Calculated properties

compound & system & functional & remark & result \\
\hline
free-standing ZrO$_2$ slab (parent phase: monoclinic P21/c, orientation: (011), cation layers: 8) & double-sided H$_2$O adsorption, 1 per side per 38 Å² cell & r2SCAN+rVV10 & this method missed its lab check & surface energy (mean of both faces, relative to the crystal and free H2O at 0 K) 0.87 J/m2; energy change from the bare film (per H2O taken up, negative if favorable) -2.215 eV \\
adsorbed NO on the Al/Ir-terminated (110) surface of IrAl & in-plane cell area 1.02 nm² & rev-vdW-DF2 & - & work function (7.8 per nm²) 5.51 eV; mean Bader charge per adsorbate (7.8 per nm²) -0.91 e; work function (9.8 per nm²) 5.79 eV; mean Bader charge per adsorbate (9.8 per nm²) -0.66 e; work function (11.7 per nm²) 6.08 eV; mean Bader charge per adsorbate (11.7 per nm²) -0.54 e \\
Si0.5Ge0.5(100)-(2×1), with one H on each dimer atom & etch step (*Si)Ge(OH)3 + H2O(g) → *SiH + Ge(OH)4(g) (H2O breaking the last Ge-Si back bond; once the site has reacted with 2 H2O), at the Ge that starts bonded to O at 1.78, O at 1.79, O at 1.80 and Si at 2.39 Å, whose 2.39 Å bond breaks, 1.22 nm² cell & HSE06-D3(BJ)//r2SCAN+rVV10 & its k-points omit Γ, so the gap may be too wide; one random arrangement of the alloy; the saddle covers only part of the step & calculated gap of the thin slab with its surface states (at the transition state) 1.84 eV \\
gaseous ZrCpMe2 & name: (cyclopentadienyl)dimethylzirconium & ωB97X-D3(BJ) & - & zero-point energy 4.120 eV \\
amorphous mixed oxide of indium, gallium and zinc in the atomic proportions 4:1:1 & O atom (of a hydroxyl; neighbours Zn at 2.08 Å (which has 4 O), In at 2.17 Å (5 O), In at 2.31 Å (5 O); H at 1.009 Å; 1.01 Å from the defect) at interstitial H (charge +1; as a hydroxyl; nearest metals Zn at 2.4 Å, In at 2.5 Å, In at 2.6 Å, In at 2.7 Å and In at 2.7 Å) & r2SCAN with a full core hole & such values missed their lab check; a learned potential made the glass & shift of the onset of the O K-edge absorption (relative to the same atom without the defect) 1.29 eV; shift of the centroid of the O K-edge absorption (relative to the same atom without the defect) 1.29 eV \\
reaction Rh(hfac)(CO)2(g) + 5/4 O2(g) → Rh(s) + CF3CHO(g) + 3/2 CF2O(g) + 1/2 CO2(g) + 3 CO(g) & hfac: hexafluoroacetylacetonate & optB88-vdW//rev-vdW-DF2 & this method missed its lab check, putting depositions too far uphill & electronic reaction energy -2.01 eV; reaction free energy with each gas at 1 bar (200 °C) -5.20 eV; reaction free energy with each gas at 1 bar (300 °C) -5.80 eV; reaction free energy with each gas at 1 bar (400 °C) -6.40 eV \\
aqueous half-reaction [MoO(OH)(H2O)4]²⁺ + H⁺ + e⁻ ⇌ [MoO(H2O)5]²⁺ & - & r2SCAN-D4/SMD//B3LYP-D4 with no outer waters & the same calculation in ωB97M-V/SMD missed its lab check; the method's mean absolute error on like measurements is 0.26 V & standard reduction potential vs SHE -0.25 V \\
3-atom cobalt cluster on the (0001) surface of titanium & most stable structure located, not reacted with the substrate & r2SCAN+rVV10 & this method missed its lab check; the slab's magnetism may be an artefact; its magnetic state differs between methods; the reference is hcp Co, though this method puts fcc lower & energy per atom relative to the bulk metal 0.46 eV \\
surface decomposition of SiCl$_2$F* to SiCl$_2$* + F* on the Si termination of tetragonal-phase MoSi$_2$(112) & - & harmonic transition-state theory on r2SCAN+rVV10//rev-vdW-DF2 & the same calculation in rev-vdW-DF2 missed its lab check on barriers; the saddle has no imaginary mode on a rigid slab & log10 of the forward rate constant in s⁻¹ (200 °C) 6.8; log10 of the forward rate constant in s⁻¹ (300 °C) 7.7; log10 of the forward rate constant in s⁻¹ (400 °C) 8.4; log10 of the backward rate constant in s⁻¹ (300 °C, per site at unit coverages) 5.8 \\
clean W(110) & Si atom (in SiH; bonded to H, and to 4 W of the surface) of reacted SiH2I2 (split into SiH2 (on W) and 2 × I (on W)), θ = 0.88 nm⁻² & PBEsol ΔSCF on r2SCAN+rVV10 geometries & its lab check passed, but had no case like this; other products may be lower & core-level Si 2p3/2 binding energy (from the Fermi level, calibrated to one measured line) 99.57 eV \\
polar Pca2₁ phase of HfO$_2$ with 6.25 cat.% Al and compensating vacancies on 1.56% of O sites & film orientation (111), biaxial strain 0%, one Hf$_{30}$Al$_2$O$_{63}$ SQS, switching path: uniform, polar ↔ spacer layer swap & HSE06 on r2SCAN+rVV10 geometries & another path to the same state is lower & calculated band gap (at the transition state) 5.43 eV \\
the aqueous cleavage of the Si-H bond of Si(GeH3)(SiH3)(OH)-H (a cluster model of SiGe) by HF & 3 further explicit waters, etchant at 1 mol/L, associative path & ωB97M-V/C-PCM//B3LYP-D4 & this method missed its lab check & Gibbs energy barrier at 25 °C (largest rise from the reactants or any minimum reached first) 74.5 kJ/mol; log10 of the Eyring rate per bond in s⁻¹ (25 °C, 1 mol/L of etchant) -0.3 \\
amorphous mixed oxide of indium, gallium and zinc in the atomic proportions 2:2:1 & O atom (bonded to 2 In and 1 Ga; 3.29 Å from the defect) at interstitial H (charge -1; as a hydroxyl; nearest metals Ga at 2.3 Å, In at 2.4 Å, In at 2.4 Å, Zn at 2.5 Å and Ga at 2.5 Å) & HSE06 on r2SCAN geometries & such values missed their lab check; a learned potential made the glass; it may ionize in a larger cell; metals trap two of the electrons, and in HSE06 such forms are almost never as stable as charge +1 & quadrupole coupling C_Q of ¹⁷O 6.19 MHz \\
chlorine-terminated m-HfO$_2$(-111) with a Cl surface density of 9.2 nm⁻² & reaction HfBr4* → Hf vacancy + HfBr4(g) at a top Hf atom (originally bonded to 4 O and 3 Cl), surface area of 1.31 nm² per cell & rev-vdW-DF2//r2SCAN+rVV10 & not checked against measurements; includes the strain of a crowded layer; may include a rearrangement of the surface & desorption energy of the etch product 1.19 eV \\
gaseous MoCp(NH2)⁻ & anion of: amido(cyclopentadienyl)molybdenum & ωB97M-V//ωB97X-D3(BJ) & - & ground-state spin multiplicity 2 \\
TiN (100), bare & reaction Hf(NMe2)4 → C8H23HfN4* + H* (by C-H scission, on the surface's metal atoms; Hf(NMe2)4 = tetrakis(dimethylamido)hafnium), A = 1.16 nm² per cell & RPBE//r2SCAN+rVV10 & not checked against measurements & reaction energy (from the separated reactants to the adsorbed products) 1.18 eV \\
elementary step RuO(OH)* + * → RuO* + OH* on Ru(10-15) & - & RPBE//rev-vdW-DF2 & the barrier may be too low, as DFT didn't follow the whole path & activation barrier from the adsorbed reactant 0.28 eV \\
elementary step Ti(C$_2$H$_5$)(CH$_3$)Cl$_2$* + H* ⟶ Ti(CH$_3$)Cl$_2$* + C$_2$H$_6$* on Al-terminated γ-phase TiAl(110) & - & harmonic transition-state theory on RPBE//rev-vdW-DF2 & a much lower path may exist & log10 of the forward rate constant in s⁻¹ (200 °C, per site at unit coverages) 1.2; log10 of the forward rate constant in s⁻¹ (300 °C, per site at unit coverages) 3.4; log10 of the forward rate constant in s⁻¹ (400 °C, per site at unit coverages) 4.9 \\
Sr-Ge co-doped wurtzite AlN with 4.17% Sr and 4.17% Ge on the cation sites & fully relaxed Al$_{44}$Sr$_2$Ge$_2$N$_{48}$ supercell, one special quasi-random structure & DFT-HSE06 & the same calculation in r2SCAN+rVV10 missed its lab check & electromechanical coupling kt² 6.6 % \\
gas-phase ion-pair formation e⁻ + GeH3(NHMe) → GeH3⁻ + NHMe⁺ (rearranged) + e⁻ & - & ωB97M-V//ωB97X-D3(BJ) & not checked against measurements & thermochemical threshold energy at 0 K 7.54 eV \\
InGaZnO$_4$ in the amorphous state & reaction Ga-O + H2 → Ga-H + H-O of one molecule with one Ga-O bond, at a representative 2.01 Å Ga–O bond, attacked Ga coordinated by 5 O, leaving O by 2 Ga and 2 Zn at 89°, 106° and 126° to the bond & PBE0-D3(BJ) on r2SCAN+rVV10 geometries & barely checked against measurements; a learned potential made the glass; other bonds change too; probably about 0.2 eV too low, to judge by coupled cluster on molecules; the search is unsure in glasses with a metal; reducing the cations instead may be far more favourable & transition-state energy (relative to the free gas and the empty glass) 2.07 eV; activation barrier (from the molecule's lowest state beside the bond) 0.26 eV \\
amorphous mixed oxide of indium, gallium and zinc in the atomic proportions 10:1:1 & In atom (with a share of the trapped electrons; neighbours O at 2.06, 2.15, 2.30 and 2.40 Å; H at 1.75 Å; nearest metal Ga at 3.24 Å; 1.75 Å from the defect) at an O vacancy holding one H (charge -1; as H on metal; the missing O was bonded to 3 In; nearest metals Ga at 1.6 Å, In at 2.1 Å, In at 2.1 Å, In at 2.2 Å and In at 3.9 Å) & r2SCAN ΔSCF & not checked against measurements; a learned potential made the glass; it may ionize in a larger cell; metals trap two of the electrons, and in HSE06 such forms are almost never as stable as charge +1; without the cell's charged background, about 0.2 eV higher per unit of positive charge & core-level In 3d binding-energy shift (relative to its element's mean in the defect-free film) -0.03 eV \\
gas-phase dissociative electron attachment e⁻ + HfCp2Br2 → HfCpBr2 + Cp⁻ & - & r2SCAN-D4//ωB97X-D3(BJ) & not checked against measurements & thermochemical threshold energy at 0 K 2.03 eV \\
amorphous Al$_2$O$_3$ film with Mo(110) top and bottom electrodes and 6.2 × 10¹⁴ cm⁻² of extra oxygen & O atom (bonded to 1 Al at 1.75 Å and 2 Mo at 2.01 to 2.20 Å; 1.7 Å into the amorphous Al2O3 from the electrode's outer plane) in a stack & PBEsol ΔSCF on r2SCAN geometries & atoms' shifts narrowly missed their lab check; one small model of the interface; the stack has a lower, rebuilt form; the oxide's binding energies are probably too high & core-level O 1s binding energy (from the Fermi level, calibrated to one measured line) 530.33 eV \\